At the HISS level, tetragonal Y5SnSe4(100) (I4/m) (13.7 Å slab) shows a work function of 2.70 eV.
At the PET-MAD-S 1.6 (machine-learned potential) level, monoclinic Ge10Sn3SiC2 (Cm) shows a shear modulus (Hill average) of 42.80 GPa, a Young's modulus (Hill average) of 108.0 GPa, a highest zone-centre vibration of the computed cell of 541.6 cm⁻¹, an energy of mixing from Ge5Si2C and Ge5Sn2C in the Cmm2 structure of 16.76 meV/atom, a Poisson's ratio (Hill average) of 0.262 and a Vickers hardness (empirical estimate) of 6.462 GPa.
At the MACE-MPA-0 (machine-learned potential) level, tetragonal MgLaPt (P4/nmm) (remark: without LO-TO splitting) shows a top optical phonon of 275 cm-1.
According to HSE06, rhombohedral Hf2Ta2C3(11-20) (R3m) (6.4 Å slab) has a theoretical band gap of 0.00 eV.
At the LDA level, a sheet of InGaS2 (Cm) (1 layer) (remark: doubtful) shows an ionization energy of 5.62 eV.
At the r2SCAN level, a zinc-for-gallium substitution (next to 5 Ga) in tetragonal BaCoGa6 (P4/mmm) (4.17% Zn doping) shows a lattice constant a of 4.308 Å, a lattice constant c of 8.210 Å, a mean distance from the doped site to its 5 nearest neighbours of 2.613 Å and a change in volume per atom of -0.230 %.
According to LDA, tetragonal Rh2PdSn (I4/mmm) has a density of states within about 0.4 eV of the Fermi level of 1.124 states/eV per atom.
At the HSE06 level, monoclinic CsAsH(010) (C2/m) (5.6 Å slab) shows a distance between the film's outermost nuclei of 3.921 Å and a shortest distance between two atoms of 1.552 Å.
At the HSE06 level, hexagonal ScAu5(10-10) (P-62m) (4.3 Å slab) (remark: doubtful: it includes the strain energy of another functional's geometry) shows a surface energy of 1.09 J/m2.
At the r2SCAN level, a germanium-for-silicon substitution in tetragonal Ta2MoSi2 (P4/mbm) (substitution level 1/12) shows a lattice constant a of 6.561 Å, a lattice constant c of 3.544 Å, a mean distance from the doped site to its 9 nearest neighbours of 2.625 Å and a change in volume per atom of 0.491 %.
At the HISS level, a neutral copper antisite on the aluminum site (site 1 of 3) in orthorhombic La2Ir3CuAl4 (C222) (30-atom simulation cell) shows a density of states within about 0.4 eV of the Fermi level of 0.488 states/eV per atom.
According to r2SCAN, Sr3As2 (P-3m1) (remark: doubtful: it relaxed to a cell whose proportions differ from the given one's by over 8%) has a volume of 33.4 Å³/atom.
According to r2SCAN, Zn substituting for Cu (6-fold site) in GdCuCd (P31m) (1 in 9) has a density of states within about 0.4 eV of the Fermi level of 0.644 states/eV per atom, a spin polarisation near the Fermi level of 7.11 % and a largest spin moment on one atom of 7.285 μB.
According to optB88-vdW, monoclinic V5Pd7(110) (C2/m) (10.3 Å slab) has a density of states within about 0.2 eV of the Fermi level of 1.045 states/eV per atom.
According to LDA, TaW3 (Immm) has a density of states within about 0.2 eV of the Fermi level of 0.377 states/eV per atom and a mean Fermi velocity of 7.851 10⁵ m/s.
At the PBEsol level, hexagonal Nb2BAs (P63/mmc) shows a lowest optical phonon at the zone centre (negative if imaginary) of 127.0 cm⁻¹.
At the HSE06 level, Cu4Zn2Si2TeSe7 (P1) shows an energy of mixing from Cu2ZnSiTe4 and Cu2ZnSiSe4 in the P1 structure of 7.630 meV/atom.
At the PBEsol level, monoclinic CdHgZn3Te5(010) (Cm) (4.4 Å slab) shows an ionization energy of 5.28 eV.
At the PBEsol level, Zr substituting for Ta in TaCrGaC (P-6m2) (1 in 8) shows a density of states within about 0.4 eV of the Fermi level of 0.650 states/eV per atom, a spin polarisation near the Fermi level of 0.76 %, a net spin moment of the cell of 0.249 μB and a largest spin moment on one atom of 0.094 μB.
According to r2SCAN, triclinic Ir4SnP11 (P1) (long dopant–dopant distance) has a shortest distance between the two Sn atoms of 3.894 Å.
According to r2SCAN, orthorhombic Sn3Ge5C2 (Imm2) has an energy of formation of 0.56 eV/atom.
At the LDA level, a neutral hydrogen interstitial defect in rhombohedral LaY4Se5 (R-3m) (30-atom simulation cell) shows a density of states within about 0.4 eV of the Fermi level of 0.461 states/eV per atom.
According to evGW0@PBEsol, triclinic Cd2HgZnTe4 (P1) has a theoretical band gap of 0.82 eV.
At the PET-MAD-S 1.6+D3(BJ) (machine-learned potential) level, trigonal Li2BaCaP2(11-20) (P-3m1) (11.0 Å slab) shows a surface energy of 0.98 J/m2.